{"compound": "N dangling bond bonded to two Si, close to the interface of Si3N4 on polar Al0.25Ga0.75N faces", "system": "4.8 Å into the amorphous Si3N4 from interface 2, the N face, (000-1), of Al0.25Ga0.75N against Si3N4, total charge 0, reaction: N-H + H′2 → N-H′ + HH′", "method": "DFT-HSE06", "remark": "one path at one site in one model; more than one step, with one saddle converged; HSE06 and r2SCAN have different tops; not checked against measurements", "saddle-point energy measured from the neutral passivated site and a gas-phase H2 molecule at infinite separation [eV]": 1.63}